Simulation summary

1. TiNbMo4Ru2 in R-3m: DFT-r2SCAN average volume per atom 15 A^3/atom
2. Ta3RhPt2 in P4/mmm: DFT-r2SCAN average volume per atom 16 A^3/atom
3. Sn2GeTe3Se in Cm: PET-OMAD-S (machine-learned potential) average volume per atom 29 A^3/atom
4. PtNiAgAl3 in P3m1: PET-OMat-S (machine-learned potential) average volume per atom 15 A^3/atom
5. AgCrSnSe4 in Imma: DFT-r2SCAN average volume per atom 24 A^3/atom
6. Ag2Au2AsF in Fdd2: SevenNet-l3i5 (machine-learned potential) average volume per atom 19 A^3/atom
7. HfVO4 in C2/m: MACE-MPA-0 (machine-learned potential) average volume per atom 13 A^3/atom
8. V2MoO6 in P42/mnm: DFT-r2SCAN average volume per atom 10 A^3/atom
9. WCo2 in Fd-3m: DFT-HSE06 average volume per atom 13 A^3/atom
10. Sc4Ni3PtCu4Sn4 in P-43m: DFT-r2SCAN average volume per atom 16 A^3/atom
11. Ca3Zn3Cd in Imm2: BEEF-vdW average volume per atom 27 A^3/atom
12. ordered Zn1.5Cd0.5GaNO2 in P1: DFT-r2SCAN average volume per atom 12 A^3/atom
13. ordered Ag3PTe3.5S0.5 in Pm: DFT-r2SCAN average volume per atom 29 A^3/atom
14. NiPdPt6Ge4 in Pm: DFT-PBEsol (remark: doubtful: it relaxed to a cell whose proportions differ from the given one's by over 8%) average volume per atom 15 A^3/atom
15. LiBa2Sr2B3N6 in Fmmm: PET-OMAD-S (machine-learned potential) average volume per atom 16 A^3/atom
16. ordered Sr0.5Ca0.5O2 in C2/m: DFT-PBEsol average volume per atom 14 A^3/atom